First-principles data

[r²SCAN] amorphous 1:2:1 indium-gallium-zinc oxide, O atom (bonded to 1 In, 1 Ga and 1 Zn; 2.76 Å from the defect) at an O vacancy holding two H (charge +2; as one H on metal and a hydroxyl; the missing O was bonded to 2 In, 1 Ga and 1 Zn; nearest metals Zn at 2.0 Å, Ga at 2.1 Å, In at 2.5 Å, In at 2.9 Å and Ga at 3.2 Å) (remark: not checked against measurements; a learned potential made the glass; without the cell's charged background, about 0.2 eV higher per unit of positive charge; with the core hole its sign may differ): initial-state oxygen 1s core-electron binding energy minus its mean value in the film without defects = -0.56 eV, change in the atom's initial-state O 1s binding energy on introducing the defect = -0.17 eV
[HSE06 on r2SCAN geometries] amorphous 2:1:2 indium-gallium-zinc oxide, In atom (neighbours O at 2.09, 2.18, 2.20, 2.20 and 2.22 Å; nearest metal Zn at 3.05 Å; 4.85 Å from the defect) at an O vacancy (charge +1; the missing O was bonded to 2 In and 2 Zn; nearest metals Zn at 1.8 Å, Zn at 1.9 Å, In at 2.2 Å, In at 2.6 Å and Ga at 3.3 Å) (remark: not checked against measurements; a learned potential made the glass; it may ionize in a larger cell; this method's Ga and In couplings were 30 to 70% too small in two measured radicals; the isotropic part lacks core polarization; this form is never the stable one in HSE06): A_iso(¹¹⁵In) = 77.9 MHz, weakest principal hyperfine coupling to the indium-115 nucleus = 77.1 MHz, principal value of A(¹¹⁵In) with the second-largest magnitude = 77.3 MHz, largest-magnitude principal value of the ¹¹⁵In hyperfine tensor = 79.3 MHz
[r2SCAN-D4//PBE0-D3(BJ)] the gas-phase reaction SbI3 + H2O → SbI2(OH) + HI (remark: not checked against measurements): ΔH_rxn at 298 K = 62.9 kJ mol⁻¹
[r2SCAN+SOC + Boltzmann transport with a constant mean free path] La2IrIn8 (No. 123), crystal structure from r2SCAN (remark: not checked against measurements): relative resistivity change in a transverse magnetic field (orbital effect, averaged over three axes, B times mean free path of 100 T nm) = 3.5 %, relative resistivity change in a transverse magnetic field (orbital effect, averaged over three axes, B times mean free path of 1000 T nm) = 75 %, longitudinal orbital magnetoresistance Δρ/ρ at Bℓ = 100 T nm, averaged over three axes = 1.8 %, longitudinal orbital magnetoresistance Δρ/ρ at Bℓ = 1000 T nm, averaged over three axes = 24 %
[PBEsol] Ca3Rh8B6 (Fmmm), r2SCAN structure, axes a < b < c: Sharvin conductance per unit area through the (001) plane = 0.361 ×10¹⁵ S/m², Sharvin conductance per unit area through the (100) plane = 0.368 ×10¹⁵ S/m², Sharvin conductance per unit area through the (010) plane = 0.308 ×10¹⁵ S/m², Sharvin conductance per unit area through the (110) plane = 0.354 ×10¹⁵ S/m², Sharvin conductance per unit area through the (101) plane = 0.377 ×10¹⁵ S/m², Sharvin conductance per unit area through the (011) plane = 0.348 ×10¹⁵ S/m²
[transition-state theory on r2SCAN+rVV10] a single Co adatom on Cu(111) (remark: this method missed its lab check on barriers; only a scale, as the barrier is under 3 kT): per-path rate constant for hopping in the lowest-barrier direction at 25 °C = 5e+11 s⁻¹, per-path rate constant for hopping in the lowest-barrier direction at 100 °C = 6.7e+11 s⁻¹, per-path rate constant for hopping in the lowest-barrier direction at 250 °C = 9.3e+11 s⁻¹, per-path rate constant for hopping in the lowest-barrier direction at 400 °C = 1.1e+12 s⁻¹
[B3LYP-D4/C-PCM with no outer waters] [CrF3(H2O)]- (solvent: water), square planar, quintet: highest harmonic frequency = 3828 cm^-1
[r2SCAN-D4//PBE0-D3(BJ)] gas-phase reaction RhCp(CO)2 → Rh(CO)2 + Cp (remark: not checked against measurements): ΔrH(298 K) = 364.7 kJ mol⁻¹
[scalar-relativistic PBE0] isolated neutral N–Au diatomic system, lowest electronic state found, relative to the separated-atom limit (remark: not checked against measurements): E_int at R = 1.8 Å = -1.842 eV
[HSE06 (relaxed in HSE06)] nitrogen substituting for oxygen in amorphous InGaZnO4 with a low density of 4.75 g/cm³, site-averaged (remark: a learned potential made the glass; not checked against measurements, and a related check on crystals missed): O vacancy filling energy relative to ½N2 (q = 0 empty, q = -1 filled, EF at the CBM, negative if exothermic) = 0.44 eV
[ωB97X-D3(BJ)] the reactant complex of the gas-phase addition MoOCl4 + NH3 → Mo(NH2)(OH)Cl4, singlet: entropy with respect to the infinitely separated reactants (298 K, 1 bar) = -136.6 J/(mol K), Hirshfeld charge of the first reactant fragment = -0.25 e
[r²SCAN] amorphous In-Ga-Zn oxide (In:Ga:Zn = 3:1:2), In atom (bonded to 5 O and 1 H; to 6 O without the defect; 2.31 Å from the defect) at an O vacancy holding one H (charge +1; as H on metal; the missing O was bonded to 4 In; nearest metals In at 2.1 Å, In at 2.3 Å, In at 2.3 Å, In at 2.5 Å and Ga at 3.5 Å) (remark: such values missed their lab check, which had only other elements; a learned potential made the glass): ¹¹⁵In NMR quadrupolar coupling parameter C_Q = -168 MHz, quadrupolar asymmetry parameter ηQ = 0.71